Calculated properties

When F at the O position in TiCaGeO5 in C2/c is calculated with the study of a defect in HSE06 (with r²SCAN's lattice and size correction), the donor ionisation energy EC − ED calculated with HSE06 is 0.31 eV and the depth of the deepest CTL from the closest band edge (HSE06 hybrid functional) is 0.31 eV.
When the (011) facet of MgBa2AsP in Cmc21 is calculated with r2SCAN meta-GGA, the surface energy per unit area is 0.6 J/m².
When the titanium aluminum antimonide Ti6AlSb in Pm-3 is calculated with DFT (PBEsol), the calculated band gap is 0.0 eV.
When Ge2Te3 in P-3 is calculated with r²SCAN+rVV10, the E_form is 0.0 eV atom⁻¹.